the reaction SiH3N(CH3)2* → SiH2N(CH3)2* + H* on Si-terminated tetragonal MoSi2(112) precovered with 4.0 N(CH3)2 per nm² (in-plane cell area 1.24 nm²) was studied in r2SCAN+rVV10//rev-vdW-DF2 (remark: the same calculation in rev-vdW-DF2 missed its lab check on clean surfaces' barriers; the surface itself rearranges), where its Ea from the adsorbed reactant equals 1.11 eV and its TS energy vs. gas-phase reactant equals 0.71 eV. the reaction Ru(C6H6)(chd)* → Ru(cyclo[CH2CHCHCHCHCH])(C6H6)* + H* on Al-terminated RuAl(100) precovered with 1.2 chd per nm² (1.61 nm² cell, chd: 1,3-cyclohexadiene) was studied in RPBE//rev-vdW-DF2 (remark: the reactant is unbound in this method, so this means little), where its Ea from the adsorbed reactant equals 1.63 eV. the dissociation of adsorbed (CH3)3CNH2 into adsorbed (CH3)3CNH and H on C6H6-precovered Mo(110) (1.7 C6H6 per nm²) (in-plane cell area 1.75 nm²) was studied in optB88-vdW//rev-vdW-DF2 (remark: the same calculation in rev-vdW-DF2 missed its lab check on clean surfaces' barriers), where its Ea from the adsorbed reactant equals 0.80 eV. Within optB88-vdW//rev-vdW-DF2, the reaction Ti(N(CH3)2)2Cl2* → Ti(CH3NCH2)(N(CH3)2)Cl2* + H* on Al-terminated Al3Ti(110) precovered with 7.1 CH3 per nm² (1.4 nm² cell) (remark: the same calculation in rev-vdW-DF2 missed its lab check on clean surfaces' barriers; an adsorbed state may be short-lived; the layer has a lower arrangement that the search missed; the program warned about an electronic state; the search may have missed a lower arrangement of the layer; the layer is metastable) is found to have an Ea from the adsorbed reactant of 1.88 eV. the reaction TiO(CH3CH(CH3)O)2* → Ti(CH3CH(CH3)O)2* + O* on N/Ti-terminated TiN(100) was studied in r2SCAN+rVV10//rev-vdW-DF2 (remark: the same calculation in rev-vdW-DF2 missed its lab check), where its Ea from the adsorbed reactant equals 2.74 eV. the reaction HfCp2NCl* → HfCp2N* + Cl* on Hf/N-terminated HfN(100) was studied in rev-vdW-DF2 (remark: this method missed its lab check), where its Ea from the adsorbed reactant equals 0.92 eV. AlH2F(ads) → AlHF(ads) + H(ads) on Al-terminated D023-ZrAl3(110) was studied in RPBE//rev-vdW-DF2, where its Ea from the adsorbed reactant equals 0.27 eV and its TS energy vs. gas-phase reactant equals -1.34 eV. the reaction Rh(hfac)(CO)2* → Rh(hfac)(CO)* + CO* on Rh(211) precovered with 5.6 CO per nm² (1.78 nm² cell, hfac: hexafluoroacetylacetonate) was studied in RPBE//rev-vdW-DF2 (remark: the reactant is unbound in this method, so this means little), where its Ea from the adsorbed reactant equals 0.61 eV. Within r2SCAN+rVV10//rev-vdW-DF2, splitting of chemisorbed CH2CH(CH2)NH2 into adsorbed CH2CH(CH2)NH and a hydrogen adatom on Al-terminated NiAl(100) (remark: the same calculation in rev-vdW-DF2 missed its lab check) is found to have an Ea from the adsorbed reactant of 1.42 eV. Within RPBE//rev-vdW-DF2, the reaction Ru(C2H5)Cp(CO)2* → Ru(C2H4)Cp(CO)2* + H* on Ru(10-15) precovered with 8.9 NH per nm² (1.69 nm² cell) (remark: the reactant is unbound in this method, so this means little) is found to have an Ea from the adsorbed reactant of 0.97 eV. the reaction Al(CH3CH(CH2)CH3)2(Me-amd)* → Al(CH3CH(CH2)CH3)2* + Me-amd* on Al-terminated Ni2Al3(10-11) (Me-amd: N,N'-dimethylacetamidinate) was studied in RPBE//rev-vdW-DF2, where its Ea from the adsorbed reactant equals 0.19 eV and its TS energy vs. gas-phase reactant equals -0.11 eV. the reaction Ir(acac)3* → Ir(CH3C(O)CC(CH3)O)(acac)2* + H* on Ir(111) precovered with 3.1 C2H5 per nm² (1.61 nm² cell, acac: acetylacetonate) was studied in optB88-vdW//rev-vdW-DF2 (remark: the same calculation in rev-vdW-DF2 missed its lab check on clean surfaces' barriers; the barrier may be too high, as the path starts above the reactants' lowest state), where its Ea from the adsorbed reactant equals 0.90 eV and its ΔΔE_TS (covered − clean, each vs. gas phase) equals 1.00 eV. Within rev-vdW-DF2, SiCl4* → SiCl3* + Cl* on NiSi(111) (Ni/Si-terminated) with 0.6 nm⁻² of preadsorbed 1,4-diisopropyl-1,4-diazabutadiene (1.54 nm² cell, iPr-dad: 1,4-diisopropyl-1,4-diazabutadiene) (remark: this method missed its lab check on clean surfaces' barriers; the saddle is mainly another motion than the bond's breaking) is found to have an Ea from the adsorbed reactant of 0.38 eV and a TS energy vs. gas-phase reactant of -0.12 eV. RuCl2(CO)3* → RuCl(CO)3* + Cl* on Ru/Si-terminated RuSi(110) (CsCl-type) with 5.1 Cl per nm² already adsorbed (in-plane cell area 0.97 nm²) was studied in r2SCAN+rVV10//rev-vdW-DF2 (remark: the same calculation in rev-vdW-DF2 missed its lab check on clean surfaces' barriers; the surface itself rearranges; an adsorbed state may be short-lived; the layer rearranges into a higher form than its reference, and a lower one may exist), where its Ea from the adsorbed reactant equals 0.16 eV. the dissociation of adsorbed CH2CNH into adsorbed CH2CN and H on the Co/Si-terminated CoSi2(110) surface was studied in optB88-vdW//rev-vdW-DF2 (remark: the same calculation in rev-vdW-DF2 missed its lab check), where its Ea from the adsorbed reactant equals 1.31 eV and its TS energy vs. gas-phase reactant equals -1.12 eV. Within r2SCAN+rVV10//rev-vdW-DF2, Si3H8* → SiH3SiH2* + SiH3* on silicon-terminated tetragonal WSi2(112) with 14.5 preadsorbed Si atoms/nm² (in-plane cell area 1.24 nm²) (remark: the same calculation in rev-vdW-DF2 missed its lab check on clean surfaces' barriers; the surface itself rearranges; the layer rearranges into a lower form than its reference; an adsorbed state may be short-lived; the search may have missed a lower arrangement of the layer) is found to have an Ea from the adsorbed reactant of 0.97 eV. the reaction TaHCp2* → TaCp2* + H* on N-terminated ε-TaN(10-11) was studied in optB88-vdW//rev-vdW-DF2 (remark: the same calculation in rev-vdW-DF2 missed its lab check; an adsorbate's ring lies on the surface, and has nearly left its metal), where its Ea from the adsorbed reactant equals 0.50 eV. dissociation of adsorbed HF into F and H on the mixed Al/Ir-terminated (110) surface of IrAl at a precoverage of 11.7 F per nm² (in-plane cell area 1.02 nm²) was studied in optB88-vdW//rev-vdW-DF2 (remark: the same calculation in rev-vdW-DF2 missed its lab check on clean surfaces' barriers; the surface itself rearranges; the layer rearranges into a lower form than its reference; the layer has a lower arrangement that the search missed; counts from the reactant's rearranged layer; the top may be too high, as its layer is in a higher form than the reactant's; may include a further rebuilding of the surface), where its Ea from the adsorbed reactant equals 0.75 eV. Within rev-vdW-DF2, the reaction Cu(hfac)(vtms)* → Cu(CF3C(O)CC(CF3)O)(vtms)* + H* on Al-terminated θ-CuAl2(001) precovered with 13.7 H per nm² (1.83 nm² cell, hfac: hexafluoroacetylacetonate, vtms: vinyltrimethylsilane, SiC5H12) (remark: this method missed its lab check on clean surfaces' barriers; the surface itself rearranges; the layer rearranges into a higher form than its reference, and a lower one may exist; it may split as it lands; the barrier may be far too high, as the path may not begin at the reactant's lowest pose; may include a further rebuilding of the surface) is found to have an Ea from the adsorbed reactant of 3.14 eV. the reaction Mo(C6H6)* → Mo(cyclo[CCHCHCHCHCH])* + H* on Si-terminated Mo3Si(110) precovered with 17.7 Si per nm² (in-plane cell area 1.35 nm²) was studied in rev-vdW-DF2 (remark: this method missed its lab check on clean surfaces' barriers; the barrier may be far too high, as the path may not begin at the reactant's lowest pose; the surface itself rearranges; the search may have missed a lower arrangement of the layer; the barrier may be too low, as DFT didn't follow the whole path), where its Ea from the adsorbed reactant equals 1.79 eV. Within rev-vdW-DF2, CH2CHCH2* → CH2CHCH* + H* on the Si-terminated MnP-type RhSi(011) surface (b < a < c setting) with 10.1 Si nm⁻² preadsorbed (in-plane cell area 1.58 nm²) (remark: this method missed its lab check on clean surfaces' barriers; the surface itself rearranges; an adsorbed state may be short-lived; the search may have missed a lower arrangement of the layer) is found to have an Ea from the adsorbed reactant of 1.82 eV. chlorine loss from adsorbed SiHCl (SiHCl* → SiH* + Cl*) on the Si/Ti-terminated C54-TiSi2(131) slab with bulk axes a < b < c was studied in optB88-vdW//rev-vdW-DF2 (remark: the same calculation in rev-vdW-DF2 missed its lab check; the saddle has no imaginary mode on a rigid slab), where its Ea from the adsorbed reactant equals 0.00 eV. the reaction CCC* → C2* + C* on Al/Cu-terminated η2-CuAl(001) (axes b < c < a) was studied in rev-vdW-DF2 (remark: this method missed its lab check), where its Ea from the adsorbed reactant equals 1.07 eV. Within RPBE//rev-vdW-DF2, the reaction AlH3(N(CH3)3)* → AlH3* + N(CH3)3* on Al-terminated γ-TiAl(110) precovered with 8.8 CH3 per nm² (1.37 nm² cell) (remark: the surface itself rearranges; the layer rearranges into a lower form than its reference; it may split as it lands; counts from the reactant's rearranged layer; the search may have missed a lower arrangement of the layer; may include a further rebuilding of the surface; the layer is metastable; only an estimate, as no saddle converged) is found to have an Ea from the adsorbed reactant of 0.07 eV.